* InGa4N5 (R3m), +3% biaxial strain in the (0001) plane: GFN1-xTB (tight binding) strain-induced change in total energy 13.74 meV per atom, average in-plane stress (σ_xx + σ_yy)/2 (tensile > 0) 5.105 GPa
* Ta₂NbN₃ (Cm), (001)-plane biaxial strain: +2%: PBE strain-induced change in total energy 18.20 meV per atom, average in-plane stress (σ_xx + σ_yy)/2 (tensile > 0) 12.67 GPa
* SbAsP₂ (P1), [010], [100] shear strain component = +2.25%: MACE-MPA-0+D3(BJ) (machine-learned potential) strain-induced change in total energy 1.770 meV per atom, tangential stress 1.173 GPa
* MnNiP (P-62m), -0.8% biaxial strain in the (11-20) plane: PET-OMat-S (machine-learned potential) strain-induced change in total energy 1.138 meV per atom, average in-plane stress (σ_xx + σ_yy)/2 (tensile > 0) -2.067 GPa
* CdZnSSe (P3m1), (0001)-plane biaxial strain: +2%: CHGNet 0.3.0 (machine-learned potential) strain-induced change in total energy 4.659 meV per atom, average in-plane stress (σ_xx + σ_yy)/2 (tensile > 0) 1.451 GPa
* InBiPBr, sheet, +4% biaxial strain in its plane: MACE-MPA-0 (machine-learned potential) strain-induced change in total energy 12.14 meV per atom, mean normal membrane stress (tension positive) 1.262 N/m
* Al₃GaSb₄ (P4̄3m), (001)-plane biaxial strain: +1%: PBE strain-induced change in total energy 1.494 meV per atom, average in-plane stress (σ_xx + σ_yy)/2 (tensile > 0) 0.775 GPa
* Ge₃Sn (C2/m), [001], [010] shear strain component = +1.5%: MACE-MPA-0 (machine-learned potential) strain-induced change in total energy 0.488 meV per atom, tangential stress 0.393 GPa
* SiC (P3m1), +1.5% biaxial strain in the (0001) plane: PET-OMat-S (machine-learned potential) strain-induced change in total energy 8.118 meV per atom, average in-plane stress (σ_xx + σ_yy)/2 (tensile > 0) 8.001 GPa
* TaWMo₆ (Pm), (001)-plane biaxial strain: +0.5%: PET-OMAD-S (machine-learned potential) strain-induced change in total energy 0.827 meV per atom, average in-plane stress (σ_xx + σ_yy)/2 (tensile > 0) 1.725 GPa
* MgZnO2 (P3m1), +1.5% shear strain between [1-100] and [11-20]: PBE strain-induced change in total energy 0.380 meV per atom, tangential stress 0.668 GPa
* Hf2TiVO8 (Cm), +2.4% biaxial strain in the (001) plane: PBEsol (remark: doubtful) strain-induced change in total energy 11.41 meV per atom
* TiPt3Si4 (Pm), -2.25% biaxial strain in the (001) plane: PBEsol strain-induced change in total energy 12.48 meV per atom, average in-plane stress (σ_xx + σ_yy)/2 (tensile > 0) -6.032 GPa
* Cs₂LiAsI₆ (P4/mmm), (001)-plane biaxial strain: +2%: PET-MAD-S 1.6 (machine-learned potential) strain-induced change in total energy 3.259 meV per atom, average in-plane stress (σ_xx + σ_yy)/2 (tensile > 0) 0.691 GPa
* W₂MoGeSi₅ (Cm), (100)-plane biaxial strain: +1%: MACE-MPA-0 (machine-learned potential) strain-induced change in total energy 4.887 meV per atom, average in-plane stress (σ_xx + σ_yy)/2 (tensile > 0) 5.561 GPa
* Mg₂AsI (R3m), (0001)-plane biaxial strain: +1.5%: LDA strain-induced change in total energy 3.497 meV per atom, average in-plane stress (σ_xx + σ_yy)/2 (tensile > 0) 1.192 GPa
* SnHfSi₂O₈ (Imm2), (001)-plane biaxial strain: +0.8%: PET-OMAD-S (machine-learned potential) strain-induced change in total energy 1.362 meV per atom, average in-plane stress (σ_xx + σ_yy)/2 (tensile > 0) 2.664 GPa
* ScGa₃O₆ (R3), under uniaxial strain of +2.25% in the [112̄0] direction, other dimensions fixed: MACE-MPA-0 (machine-learned potential) strain-induced change in total energy 5.084 meV per atom, uniaxial tensile stress (negative in compression) 6.771 GPa
* α-quartz silicon dioxide, (0001) in-plane biaxial strain of -1.5%, no out-of-plane cell relaxation: non-SCC DFTB (tight binding) strain-induced change in total energy 1.358 meV per atom, average in-plane stress (σ_xx + σ_yy)/2 (tensile > 0) -1.222 GPa
* Ge₅SiN₈ (I4̄), (001)-plane biaxial strain: +0.5%: PET-OMat-S (machine-learned potential) strain-induced change in total energy 0.484 meV per atom, average in-plane stress (σ_xx + σ_yy)/2 (tensile > 0) 1.362 GPa
* WMoN2 (C2/m), +1% uniaxial strain along [010], other dimensions held: PBE strain-induced change in total energy 1.582 meV per atom, uniaxial tensile stress (negative in compression) 5.948 GPa
* SnSiO4 (C2221), +1.6% uniaxial strain along [100]: PBE strain-induced change in total energy 0.156 meV per atom, uniaxial tensile stress (negative in compression) 0.357 GPa
* TiNbN₂ (C2/m), -1.5% [010] uniaxial strain: PET-MAD-S 1.6 (machine-learned potential) strain-induced change in total energy 2.241 meV per atom, uniaxial tensile stress (negative in compression) -4.638 GPa
* Al₂O₃ (aluminum oxide) (R3̄), (0001)-plane biaxial strain: +0.8%: PBEsol strain-induced change in total energy 1.828 meV per atom, average in-plane stress (σ_xx + σ_yy)/2 (tensile > 0) 4.270 GPa
* LiMnO₂ (lithium manganese(III) oxide) (P1̄), (001)-plane biaxial strain: -4.5%: MACE-MPA-0+D3(BJ) (machine-learned potential) strain-induced change in total energy 45.99 meV per atom, average in-plane stress (σ_xx + σ_yy)/2 (tensile > 0) -18.07 GPa
* Gd₂CuO₄ (gadolinium cuprate) (I4/mmm), -1% [110] uniaxial strain: MACE-MPA-0 (machine-learned potential) strain-induced change in total energy 1.134 meV per atom, uniaxial tensile stress (negative in compression) -2.795 GPa
* PbCdSeTe (R3m), -1.5% biaxial strain in the (0001) plane, other dimensions held: PET-MAD-S 1.6 (machine-learned potential) strain-induced change in total energy 4.596 meV per atom, average in-plane stress (σ_xx + σ_yy)/2 (tensile > 0) -1.767 GPa
* Zn2GaAl3O8 (Cm), -2% uniaxial strain along [001]: SevenNet-l3i5 (machine-learned potential) strain-induced change in total energy 1.931 meV per atom, uniaxial tensile stress (negative in compression) -3.015 GPa
* GaAlPAs (Pmm2), -2.4% [010] uniaxial strain: PET-OMAD-S (machine-learned potential) strain-induced change in total energy 4.283 meV per atom, uniaxial tensile stress (negative in compression) -2.677 GPa
* GeBi₂Se₂Te₂, 2D slab, in-plane uniaxial ε = +2%, ⊥ shortest lattice translation, other dimensions kept constant: optB88-vdW strain-induced change in total energy 1.951 meV per atom, uniaxial stress (tension positive) 1.407 N/m
* MoWO6 (P4mm), -2.4% biaxial strain in the (001) plane: PBE (remark: doubtful) strain-induced change in total energy 18.07 meV per atom
* In3GaTeSe3 (P3m1), +0.75% shear strain between [11-20] and [1-100]: optB88-vdW strain-induced change in total energy 0.111 meV per atom, tangential stress 0.157 GPa